Calculated properties

When HI(ads) → H(ads) + I(ads) on Ni/Si-terminated NiSi(111) with a preadsorbed I coverage of 6.0 nm⁻² (1.16 nm² cell) is calculated with RPBE//rev-vdW-DF2 (remark: not checked against measurements; an adsorbed state may be short-lived; the surface itself rearranges; the layer rearranges into a higher form than its reference, and a lower one may exist), the ΔE$_{rxn}$ (species adsorbed separately) is 0.25 eV.
When the reaction AlH2(Cp)* → AlH(Cp)* + H* on Al-terminated Ni2Al3(10-11) is calculated with rev-vdW-DF2 (remark: this method puts whole depositions too far uphill; an adsorbate's ring lies on the surface, and has nearly left its metal), the ΔE$_{rxn}$ (species adsorbed separately) is -0.02 eV.
We ran optB88-vdW//rev-vdW-DF2 on HCOOH* → HCO* + OH* on the Rh(111) surface with 1.9 (EtCp) nm⁻² preadsorbed (1.57 nm² cell) (remark: not checked against measurements) and found that its ΔE$_{rxn}$ (species adsorbed separately) is -0.19 eV.
When the reaction C5H6* → C5H5* + H* on the Pt(111) surface is calculated with rev-vdW-DF2 (remark: not checked against measurements), the ΔE$_{rxn}$ (species adsorbed separately) is -0.17 eV.
When the surface reaction AlCl3* + CuI* → AlCl3I* + Cu* on an Al/Cu-terminated η2-CuAl(001) slab in the b < c < a axis setting is calculated with r2SCAN+rVV10//rev-vdW-DF2 (remark: this method puts whole depositions too far uphill), the ΔE$_{rxn}$ (species adsorbed separately) is 0.90 eV.
When the decomposition of HCOOH* to COOH* + H* on the (10$\bar{1}$5) surface of ruthenium precovered with ethylbenzene at 1.8 molecules per square nanometer (1.69 nm² cell, PhEt: ethylbenzene) is calculated with optB88-vdW//rev-vdW-DF2 (remark: not checked against measurements; an adsorbed state may be short-lived), the ΔE$_{rxn}$ (species adsorbed separately) is -0.61 eV.
When the reaction Ir(cod)(Cp)* + O* → Ir(cyclo[CCHCHCHCH])(cod)* + OH* on Ir(211) (cod: 1,5-cyclooctadiene) is calculated with r2SCAN+rVV10//rev-vdW-DF2 (remark: this method puts whole depositions too far uphill; an adsorbate's ring lies on the surface, and has nearly left its metal), the ΔE$_{rxn}$ (species adsorbed separately) is -1.35 eV.
When the reaction CH3CH(CH3)CH3* → CH3CH(CH2)CH3* + H* on Al/Cu-terminated θ-CuAl2(101) is calculated with rev-vdW-DF2 (remark: not checked against measurements), the ΔE$_{rxn}$ (species adsorbed separately) is 0.22 eV.
When CH$_3$CH$_2$OH* → CH$_2$CH$_2$OH* + H* on Mo(110) precovered with 10.7 O/nm² (1.12 nm² cell) is calculated with optB88-vdW//rev-vdW-DF2 (remark: not checked against measurements; the layer rearranges into a lower form than its reference; the layer has a lower arrangement that the search missed), the ΔE$_{rxn}$ (species adsorbed separately) is 0.14 eV.
We ran r2SCAN+rVV10//rev-vdW-DF2 on Al(C$_2$H$_5$)Br$_2$(ads) → Al(C$_2$H$_5$)Br(ads) + Br(ads) on Al-terminated D023-ZrAl$_3$(110) (remark: this method puts whole depositions too far uphill) and found that its ΔE$_{rxn}$ (species adsorbed separately) is -0.08 eV.
When the reaction O-H* + InMe3 → O-InMe2* + CH4 (first ligand exchange) on dried amorphous SiO2, with strained, exposed Si and 1.4 free OH per nm² (1.45 nm² cell) is calculated with RPBE//r2SCAN+rVV10 (remark: not checked against measurements; one patch of a glass that a learned potential made), the E(separated products) − E(separated reactants) is -0.84 eV, the reaction energy from isolated reactants to adsorbed products (before desorption) is -0.78 eV and the desorption energy E$_{des}$ of the gaseous product is -0.06 eV.